DFT results

formula, symmetry, case, theory, remark, result, measured
ilmenite (TiFeO3), -, -, HISS, -, largest spin moment on one atom 3.601 μB, "ordered moment 4 μB (for Fe, approximate, neutron diffraction)"
hexagonal Cd2 Mn1 S3, #186, fixed Cd2ZnS3 cell, r2SCAN+rVV10, -, largest spin moment on one atom 4.376 μB, -
KCoO2, P4/nmm, "+2% biaxial strain in the (001) plane, other dimensions held", B3LYP, not the ground state, "largest spin moment on one atom 2.867 μB; energy relative to the unstrained cell 7.337 meV/atom; mean in-plane stress, positive in tension 3.765 GPa", -
trigonal cesium hexachloroplutonate(IV), #164, -, HISS, -, largest spin moment on one atom 3.934 μB, -
A15 elemental iron, -, -, PBEsol+SOC, doubtful: the result may owe much to the strain of another method's geometry, largest spin moment on one atom 2.324 μB, "Fe (γ (fcc)): ordered moment 0.7 μB (for Fe, precipitates in fcc copper, 1.5-4.6 K, neutron diffraction)"
orthorhombic Ag2 Ba1 Mo1 S4, #23, -, HSE, not the ground state, largest spin moment on one atom 1.337 μB, -
RbScMnCl6, P312, -, TASK, -, largest spin moment on one atom 4.638 μB, -
orthorhombic Mg1 O3 V1, #63, -, PBEsol+SOC, -, "largest spin moment on one atom 0.987 μB; largest orbital moment on one atom, in size 0.013 μB", -